Calculated properties

Fe₃MoHf₂ [R-3m, rhombohedral], W dopant on a Mo site, 1 in 4 by r²SCAN (remark: not the ground state; doubtful) -> ΔE_sub 0.04 eV
ordered KLiSe₀.₅Te₀.₅ [P4mm, tetragonal], neutral Se-on-Te antisite, 48-atom cell by DD-r²SCANH -> calculated maximum bandgap in the neighbourhood of the Fermi energy 4.250 eV, calculated E_gap (HOMO-LUMO) 4.250 eV